Computed values

an unsupported ultrathin film of rutile-phase GeO2 (P42/mnm) consisting of 10 cation planes parallel to (101) (bare) was studied in one-shot HSE06 on r²SCAN+rVV10 orbitals and geometries (remark: not checked against measurements; the k-mesh can miss a band edge), where its electron affinity measured from the bulk E_C to the mean of the two surface vacuum levels equals 4.97 eV. Within PBEsol on rescaled r²SCAN geometries, the Ti_Al–P_Al defect pair in cubic Al (Fm-3m, cubic) (108-site supercell, 4.66 Å apart, on lattice sites 4.88 Å apart, sharing 2 host neighbours) (remark: the same calculation in r2SCAN missed its lab check on indium's pairs in Cu and Ag) is found to have a binding energy E_b (positive values indicate an attractive interaction) of 0.045 eV. cubic PtAl2 (Fm-3m, cubic) (fluorite-type structure, under a constant hydrostatic tension of 2 GPa, in shear on (001) along [110], other stresses relaxed, stress and strain counted from the hydrostatic state) was studied in DFT-r2SCAN (remark: past the first instability in r2SCAN), where its d(Al–Al) (most elongated Al–Al bond, shear strain γ = 35%) equals 3.517 Å, its d(Al–Al) (most elongated Al–Al bond, shear strain γ = 38.5%) equals 3.541 Å, its d(Al–Al) (most elongated Al–Al bond, shear strain γ = 42%) equals 3.546 Å, its d(Al–Al) (most elongated Al–Al bond, shear strain γ = 43.8%) equals 3.545 Å and its d(Al–Al) (most elongated Al–Al bond, shear strain γ = 45.5%) equals 3.545 Å. Within r²SCAN+rVV10, the etch step (*O)2SiF2 + HF(g) + NH3(g) → (*O)SiF3 + *OH + NH3(g) (HF breaking the Si-O back bond, with NH3 as the proton's relay; once the site has reacted with 2 HF) on bare α-quartz SiO2(0001) closed by siloxane bridges (1.44 nm² cell) (remark: one edge is a state of the slab's back) is found to have a position of the slab's highest filled level prior to reaction, with the vacuum level set to zero of -8.85 eV, a pre-reaction lowest unoccupied energy level of the slab with respect to vacuum of -2.51 eV, a highest occupied eigenvalue of the reacted slab, referenced to the vacuum level, with no gas-phase products present of -8.66 eV and a vacuum-referenced energy of the slab's lowest unoccupied state after reaction and desorption of any volatile product of -2.40 eV. Within r²SCAN ΔSCF on r²SCAN+rVV10 geometries, a surface O atom (bonded to 3 Al; 3.7 Å below the adsorbate-free surface's top heavy atom) beside intact adsorbed GaEt3 on am-Al2O3 with a surface F concentration of 7.2 at./nm² (coverage 0.90 per nm²) (remark: its lab check passed, but had no case like this; one small patch, and a learned potential made the glass; the surface is metastable, as it has a lower form; a bond of the surface opens) is found to have an O 1s binding energy (referenced to the vacuum level of the adsorbate-free surface, calibrated to one measured line) of 537.49 eV, an O 1s binding energy shift relative to the substrate peak of -0.23 eV, an O 1s core-level shift excluding final-state screening, relative to the same line of the substrate of -0.32 eV and an O 1s core-level shift from the substrate line (final-state part only) of 0.09 eV. an interstitial Ir atom in amorphous hydrogenated silicon carbonitride, a-SiCN:H, containing 21 at.% H (mean over cells' lowest sites) was studied in DD-PBE0 on r²SCAN geometries (remark: not checked against measurements; the glass is a bond-switching model; the guest binds to a flaw of the glass in some cells; a charge between them is left out, as it didn't stay on the guest), where its (-1/+1) CTL above the VBM equals 2.54 eV. the reaction Rh(acac)(cod)* → Rh(cyclo[CH2CH2CHCHCH2CHCHCH])(acac)* + H* on Rh(111) precovered with 15.9 Zn per nm² (1.57 nm² cell, acac: acetylacetonate, cod: 1,5-cyclooctadiene) was studied in harmonic transition-state theory on RPBE//rev-vdW-DF2 (remark: may be too fast, as any rise to the separated fragments isn't counted), where its log10 γ at 300 °C, γ = reaction probability per gas-surface collision equals -30.9. oxygen interstitial near the heterointerface of an amorphous ZrO2 film on amorphous SiO2 (0.8 Å into the amorphous ZrO2 from interface 1, bonded to 2 O at charge +2, bonded to 3 Zr at charge -2) was studied in DFT-HSE06 (remark: one site in one model; a metastable level; the defect moves or rebonds away from this site; not converged with the cell's size; its depth differs with its charge; this method missed its lab check; includes rebonding), where its vertical transition level relative to the a-ZrO2 valence band maximum, q = -1 → -2 equals 3.04 eV, its Franck-Condon relaxation energy in charge state -2 after the vertical transition from -1 equals 1.87 eV, its vertical transition level relative to the a-ZrO2 valence band maximum, q = -2 → -1 equals -0.05 eV, its Franck-Condon relaxation energy in charge state -1 after the vertical transition from -2 equals 1.22 eV and its mass-weighted structural difference between the equilibrium geometries in charge states -1 and -2 equals 6.3 amu^½ Å. A Cd(Ti) center in tetragonal SrTiO3 (I4/mcm, tetragonal) (charge -1, spin 1/2, about C1 symmetry, nucleus: O with 1 Ti at 1.79 Å, 1 Cd at 2.15 Å and 4 Sr at 2.62 to 2.99 Å, 4.87 Å from the atom with the most spin) was studied in r²SCAN on HSE06 geometries (remark: this charge is never the stable one; some of the distortion may be the host's own), where its ¹⁷O C_Q equals -0.98 MHz and its net unpaired spin inside the atomic Voronoi polyhedron equals 0.016 electrons. the reaction Al(CH3CH(CH2)CH3)(CH3)* → Al(CH3)* + CH3CH(CH2)CH3* on Al-terminated D023-ZrAl3(110) was studied in RPBE//rev-vdW-DF2 (remark: this method puts whole depositions too far uphill), where its reaction energy at infinite separation of the adsorbed species equals -0.30 eV. atomic Co adsorbed on Co/Si-terminated CoSi(100) precovered with 15.4 Si per nm² (1.56 nm² cell) was studied in rev-vdW-DF2 (remark: the surface itself rearranges; the layer is metastable), where its net adsorbate charge (Bader partitioning of the electron density) equals -0.56 e, its ΔΦ_ads equals -0.01 eV and its highest harmonic vibrational frequency of the adsorbate equals 262 cm^-1. a free-standing (100) slab of polar orthorhombic (Pca21) Hf0.5Zr0.5O2 with 6 cation layers (polar axis c, Hf and Zr in alternate planes, with 3 H2O taken up on each face per 26 Å² cell) was studied in r²SCAN+rVV10 (remark: this method missed its lab check; the bare film is only metastable), where its energy of adsorption on the initially bare film, per H2O (negative when energetically favoured) equals -1.277 eV. a free-standing (011) slab of polar orthorhombic (Pca21) HfO2 with 8 cation layers (polar axis c, with 1 × (F⁻ added on the positive face and H⁺ added on the negative face) per 37 Å² cell) was studied in one-shot HSE06 on r²SCAN+rVV10 orbitals and geometries (remark: not checked against measurements; the bare film is only metastable; sensitive to the arrangement of H), where its ionisation energy change ΔIE from the bare film (bulk band-edge reference, two-face average) equals 1.10 eV. Within rev-vdW-DF2, an ordered monolayer of the aminosilane C14H16F17NSi (O-H* + R-SiMe2(NMe2) → O-SiMe2R* + HNMe2, R = 1H,1H,2H,2H-perfluorodecyl) on 4H-polytype SiC(0001) with every topmost Si atom bearing one OH (remark: not checked against measurements; on the hexagonally stacked one of this polytype's two terraces; a small difference, which magnifies errors; at one density or more, the reference surface relaxed to a lower form) is found to have a ΔE_rxn per additional molecule for a coverage change from 2.04 to 2.44 nm⁻² (exothermic if negative) of 0.1 eV and a ΔE_rxn per additional molecule for a coverage change from 2.44 to 3.05 nm⁻² (exothermic if negative) of -0.8 eV. the reaction MoO2Cl2* → MoO2Cl* + Cl* on Si-terminated Mo3Si(110) precovered with 7.4 Cl per nm² (1.35 nm² cell) was studied in optB88-vdW//rev-vdW-DF2 (remark: the same calculation in rev-vdW-DF2 missed its lab check on clean surfaces' barriers; the layer rearranges into a higher form than its reference, and a lower one may exist; the barrier may be too high, as the path starts above the reactants' lowest state; the saddle is mainly another motion than the bond's breaking), where its transition-state energy relative to the adsorbed reactant equals 1.50 eV. A Hf atom (bonded to 5 O at 1.98 to 2.29 Å; 2.1 Å from the defect's centre; 1.2 Å into the amorphous HfO2 from the SiO2/HfO2 interface nearest the channel's upper face) at an O vacancy (charge 0; 2.7 Å into the amorphous HfO2 from the SiO2/HfO2 interface nearest the channel's upper face) in a stack of (001) silicon with HfO2 over an interlayer of SiO2 was studied in r²SCAN ΔSCF on HSE06 geometries (remark: atoms' shifts narrowly missed their lab check; one small model of the interface; a final state kept from drawing electrons into an empty level; the frozen core made Hf's shifts 21% too large in test molecules), where its ΔE_B(Hf 4f) referenced to the average line position inside the a-HfO2 layer without the defect equals -0.83 eV. the gas-phase dissociative electron attachment e⁻ + MnCp(CO)(PH3) → Mn(CO)(PH3)⁻ + Cp was studied in B2GP-PLYP-D3(BJ)//ωB97X-D3(BJ) (remark: not checked against measurements; a ground state's spin is unsure; spin-contaminated), where its thermodynamic threshold energy at 0 K equals 3.36 eV. Within harmonic transition-state theory on optB88-vdW//rev-vdW-DF2, the reaction ScCp2Cl* → ScCpCl* + (Cp)* on Al/Sc-terminated Al3Sc(111) precovered with 10.3 Sc per nm² (2.03 nm² cell) (remark: the same calculation in rev-vdW-DF2 missed its lab check on clean surfaces' barriers; the program warned about an electronic state; an adsorbed state may be short-lived; it may split as it lands; DFT didn't follow the whole path; may be too fast, as any rise to the separated fragments isn't counted) is found to have a log10 k_f(200 °C) in s⁻¹ of 9.6, a log10 k_f(300 °C) in s⁻¹ of 10.3 and a log10 k_f(400 °C) in s⁻¹ of 10.7. Within optB86b-vdW on r²SCAN geometries, vacancy-mediated migration of Sc in cubic RhAl (Pm-3m, cubic) (on Rh's site, paired with a vacancy of Rh) (remark: not checked against measurements; may not be converged with the cell's size) is found to have a binding energy of the solute–vacancy pair (positive values mean binding) of 0.27 eV. Be(Al)–Va(N) in wurtzite AlN (charge +1, spin 1/2, about Cs symmetry, nucleus: N with 4 Al at 1.84 to 1.91 Å, 1.84 Å from the atom with the most spin, mean of 2 alike) was studied in DD-PBE0 on HSE06 geometries, where its a_iso(¹⁴N) equals 6.28 MHz, its nitrogen-14 anisotropic hyperfine parameter (A∥ − a)/2 equals 1.57 MHz, its ¹⁴N NQCC equals 0.34 MHz and its net unpaired spin inside the atomic Voronoi polyhedron equals 0.031 electrons. A Ga atom (bonded to 4 O; 2.56 Å from the defect) at interstitial H (charge -1; as a hydroxyl; nearest metals Ga at 2.3 Å, Ga at 2.6 Å, Zn at 2.6 Å, Ga at 2.7 Å and In at 2.9 Å) in amorphous indium gallium zinc oxide with an atomic ratio of In:Ga:Zn = 3:2:1 was studied in DFT-r2SCAN (remark: not checked against measurements; a learned potential made the glass; it may ionize in a larger cell; metals trap two of the electrons, and in HSE06 such forms are almost never as stable as charge +1; without the cell's charged background, about 0.2 eV higher per unit of positive charge; with the core hole its sign may differ), where its initial-state Ga 1s core-level binding energy shift relative to the Ga average in the defect-free film equals 0.48 eV and its ΔE_B(Ga 1s, initial state) with respect to the same site in the defect-free cell equals 0.23 eV. Within DFT-PBEsol, perovskite BaTiO3 with 3 La for Ba and 3 Al for Ti in 8 formula units (one quasi-random cell, stress-free, space group Cm) (remark: not checked against measurements) is found to have a theoretical band gap E_g of 1.76 eV. an O vacancy near the interface of amorphous Al2O3 on monolayer MoS2 (3.7 Å into the amorphous Al2O3 from interface 1, at a site bonded to 3 Al) was studied in HISS (remark: one site in one model; one charge is only metastable; includes a wider rearrangement of the stack; the defect moves or rebonds away from this site; not converged with the cell's size; a lower structure may be missing; the same calculation in HSE06 missed its lab check), where its trap energy above the valence band of 1L MoS2, +2/+1 transition equals 4.10 eV and its trap energy above the valence band of 1L MoS2, +2/0 transition equals 3.46 eV. Within ωB97M(2) with measured sublimation enthalpies, the reaction WO2Cl2(g) + 1/2 CH3OH(g) → W(s) + 1/2 CO(g) + O2(g) + 2 HCl(g) (remark: the same calculation in ωB97M-V missed its lab check) is found to have a ΔH(298 K) of reaction of 6.19 eV. Within HSE06-D3(BJ)//r²SCAN+rVV10, the reaction H2 → H* + H* (dissociative adsorption) on rutile-phase TiO2(110) without adsorbates (1.15 nm² cell) (remark: not checked against measurements; sensitive to the slab's thickness) is found to have a ΔE_ads before reaction (negative if bound) of -0.21 eV. molybdenum at the coincidence-lattice interface of copper (111) with the titanium-terminated (111) face of TiN (one solute atom per 0.66 nm², matched at 4:3 surface cells, rotated by 30°, TiN strained by -2.4% and -2.4%) was studied in DFT-r2SCAN (remark: this method missed its lab check; an idealized interface, with no sites tried inside the TiN; the conductor would break within itself first), where its Rice-Wang change in work of separation per solute atom, solute on the Cu fracture surface (negative if embrittling) equals 1.03 eV and its work of separation with solute minus that without, per area (solute on the Cu side of the fracture) equals 0.25 J/m2. the clean GaAs(110) surface with an adsorbed Sb_6 cluster (lowest form found, unreacted with the surface) was studied in rev-vdW-DF2 (remark: the same calculation in r2SCAN+rVV10 missed its lab check), where its cluster binding energy per atom vs. separated adatoms on the surface (positive = bound) equals 0.85 eV, its adatom detachment energy (one atom, final state an isolated adatom) equals 1.34 eV, its energy released per atom on forming the adsorbed cluster from free gas-phase atoms (positive if exothermic) equals 2.95 eV, its dissociation energy into adsorbed 4-atom and 2-atom clusters equals 1.05 eV and its dissociation energy into adsorbed 3-atom and 3-atom clusters equals 2.00 eV. The removal of one surface atom as Ge(g) on (2×1)-reconstructed Si0.5Ge0.5(100) surface with every dimer atom capped by a single H, after adsorbing 6.5 × 10¹⁴ O atoms/cm² (1.23 nm² cell) was studied in HSE06//r²SCAN+rVV10 (remark: not checked against measurements; a rebuilt layer, which a real surface needn't reach; an upper bound; one random arrangement of the alloy), where its removal energy at the easiest site found, with any ligands taken from the surface equals 5.70 eV. Within CCSD(T)//ωB97X-D3(BJ), the gas-phase abstraction reaction of Ga(CH3)3 with NH2 to give Ga(CH2)(CH3)2 and NH3 is found to have a Δ_rH(298 K) of -33.1 kJ/mol. Within LAK on r²SCAN geometries, an In atom (bonded to 6 O; 3.75 Å from the defect) at interstitial H (charge +1; as a hydroxyl; nearest metals In at 2.8 Å, Zn at 2.8 Å, In at 2.9 Å, Ga at 3.4 Å and In at 3.7 Å) in amorphous In-Ga-Zn oxide (In:Ga:Zn = 10:1:1) (remark: such values missed their lab check, which had only other elements; a learned potential made the glass; includes a lasting rearrangement of the glass) is found to have a C_Q (e²qQ/h) of ¹¹⁵In of -189 MHz. iridium at the Σ5 (310)[001] symmetric tilt grain boundary in bcc molybdenum (one solute atom per 0.78 nm²) was studied in RPBE (remark: only its sign in r2SCAN was checked against measurements), where its effect of solute on work of separation, per solute atom, Rice-Wang (positive = cohesion-enhancing, negative = embrittling), without solute rearrangement to other surface sites equals -0.30 eV. Within DFT-r2SCAN, Be-substituted Zn0.67Mg0.33O in the zinc blende structure, with a Be cation site fraction of 4.17% (stress-free, one quasi-random Zn30Mg16Be2O48 cell) (remark: the same calculation in HSE06 missed its lab check) is found to have a theoretical band gap E_g (counting any defect levels) of 2.09 eV.